Within r²SCAN, orthorhombic Hf₂Co₂Cu (Immm) is found to have a Hf 5d orbital occupancy per atom of 3.1, a band center ε_5d − E_F of occupied Hf states of -2.51 eV, a Co 3d orbital occupancy per atom of 7.9, a band center ε_3d − E_F of occupied Co states of -2.12 eV, a Cu 3d orbital occupancy per atom of 9.7 and a band center ε_3d − E_F of occupied Cu states of -3.29 eV. Within r²SCAN, trigonal ScZrAu₂Zn₂ (P3̄m1) (remark: metallic, and in good metals electrons carry most of the heat) is found to have a bulk/shear modulus ratio of 2.81, a longitudinal speed of sound of 4.01 km s⁻¹, a transverse speed of sound of 1.97 km s⁻¹, a mean acoustic wave velocity of 2.21 km s⁻¹, a T_Debye of 253 K and a minimal lattice thermal conductivity (k_min) of 0.65 W m⁻¹ K⁻¹. Within r²SCAN, TaRuIrGa (I-4m2) is found to have a spectral position of the reflectivity minimum of 740 nm and a reflectance R(λ_dip) of 46 %. Within r²SCAN, Sc6Zn5Sn (Cmmm) is found to have a Sc 3d orbital occupancy per atom of 2.1, a band center ε_3d − E_F of occupied Sc states of -1.63 eV, a Zn 3d orbital occupancy per atom of 9.9, a band center ε_3d − E_F of occupied Zn states of -7.29 eV, a Sn 5s orbital occupancy per atom of 1.4 and a band center ε_5s − E_F of occupied Sn states of -8.06 eV. Within r2SCAN+U+rVV10, CsBiFeCl6 (C2) is found to have a Cs 5p orbital occupancy per atom of 6.0, an occupied Cs 5p band center relative to the valence band maximum of -7.10 eV, a Bi 6s orbital occupancy per atom of 2.0, an occupied Bi 6s band center relative to the valence band maximum of -9.49 eV, a Bi 6p orbital occupancy per atom of 1.8 and a Fe 3d orbital occupancy per atom of 6.2. Ag2Cl13 (P-1) was studied in r2SCAN+rVV10, where its stiffness matrix element C11 equals 19.6 GPa, its stiffness matrix element C12 equals 5.5 GPa, its stiffness matrix element C13 equals 5.3 GPa, its stiffness matrix element C22 equals 36.2 GPa, its stiffness matrix element C23 equals 11.7 GPa and its stiffness matrix element C33 equals 27.6 GPa. Within r²SCAN, BiHfZrO6 (Cmm2) is found to have a Zr 4d orbital occupancy per atom of 1.7, an occupied Zr 4d band center relative to the valence band maximum of -3.98 eV, an O 2p orbital occupancy per atom of 5.0 and an occupied O 2p band center relative to the valence band maximum of -3.10 eV. tetragonal CoBe₁₂ (I4/mmm) was studied in r²SCAN, where its DOS(E_F) equals 0.15 per eV per atom. monoclinic CoNi₂ (C2/c) was studied in r²SCAN, where its ρλ along the worst axis equals 7.98 ×10⁻¹⁶ Ω m² and its transport spin polarization P_t equals 61 %. tetragonal Ce₂SbON (I4̄m2) was studied in r²SCAN, where its effective mass of electrons equals 28.00 m₀. La3RuPd (P-1) was studied in r²SCAN, where its stiffness matrix element C44 equals 13.9 GPa, its stiffness matrix element C55 equals 17.1 GPa, its stiffness matrix element C66 equals 19.3 GPa, its stiffness matrix element C14 equals 0.5 GPa, its stiffness matrix element C15 equals 6.7 GPa and its stiffness matrix element C16 equals -0.7 GPa. Within r2SCAN shifted to the HSE06 gap, Zr3N4 (R-3m) is found to have a n(0) of 2.96, an ε_∞ of 8.79, an optical constant n at 589 nm of 3.24, a Δn (long-wavelength limit) of 0.245, an optical birefringence at 589 nm of 0.338 and a photon energy at which the direct absorption coefficient reaches 1 μm⁻¹ of 2.21 eV. In the lab, Zr3N4 (phase not stated) shows a refractive index of 3.2.